Calculated properties

We ran DD-r²SCAN on the point defect Rh_{i} in monoclinic hafnium oxide (net spin 0 μB at charge +1 and 1 μB at charge 0) (remark: one charge is never the lowest (negative U); the host also self-traps holes; such values missed their lab check) and found that its photoluminescence linewidth at 0 K for recombination of a valence-band hole with the defect in charge state 0 is 0.54 eV.